Within r²SCAN on HSE06 geometries, the Cᵢ–Nᵢ center in 4H-silicon carbide [P6₃mc] (4H phase, S = 1/2 center with net charge 0 e, local symmetry close to C1) (remark: this charge is never the stable one) is found to have a total net spin on carbon atoms of 0.77 electrons, a total net spin on nitrogen atoms of 0.01 electrons and a total net spin on silicon atoms of 0.22 electrons.
Within r²SCAN on HSE06 geometries, the C_Si–Mg_Si center in alpha-quartz silica (spin-1/2 center with charge -1 and roughly C1 symmetry) is found to have a total net spin on carbon atoms of 0.00 electrons, a total net spin on magnesium atoms of 0.00 electrons, a total net spin on oxygen atoms of 1.01 electrons and a total net spin on silicon atoms of -0.01 electrons.
Sn on Si's site next to interstitial C in diamond cubic Si [Fd-3m] (charge -1, spin 1/2, about Cs symmetry) was studied in PBEsol on HSE06 geometries (remark: probably depends on the cell's size), where its total net spin on carbon atoms equals 0.00 electrons, its total net spin on silicon atoms equals 0.97 electrons and its total net spin on tin atoms equals 0.03 electrons.
Within DD-PBE0 on HSE06 geometries, the C_O–V_O center in monoclinic hafnium oxide (charge state +1, total spin 1/2, O sites with CN = 4 (avg. O–Hf 2.20 Å) and CN = 3 (avg. 2.08 Å), point group ≈ C1) (remark: this charge is never the stable one) is found to have a total net spin on carbon atoms of 0.69 electrons, a total net spin on hafnium atoms of 0.11 electrons and a total net spin on oxygen atoms of 0.20 electrons.
Within r²SCAN on HSE06 geometries, a vacancy of C next to interstitial H in C [Fd-3m] (charge -2, spin 1/2, about Cs symmetry) is found to have a total net spin on carbon atoms of 0.96 electrons and a total net spin on hydrogen atoms of 0.04 electrons.
Within r²SCAN on HSE06 geometries, the C_Si–V_Si center in zinc-blende SiGe (ordered alloy, charge state +1, S = 1/2, approximately Cs symmetry) (remark: sensitive to the k-mesh) is found to have a total net spin on carbon atoms of 0.06 electrons, a total net spin on germanium atoms of 0.67 electrons and a total net spin on silicon atoms of 0.27 electrons.
Within PBEsol on HSE06 geometries, the C_Si–O_N center in beta-silicon nitride (q = -2, S = 1/2, 3-fold coordinated N site with a mean Si–N distance of 1.74 Å, approximate C1 symmetry) is found to have a total net spin on carbon atoms of 0.63 electrons, a total net spin on nitrogen atoms of 0.22 electrons, a total net spin on oxygen atoms of 0.03 electrons and a total net spin on silicon atoms of 0.12 electrons.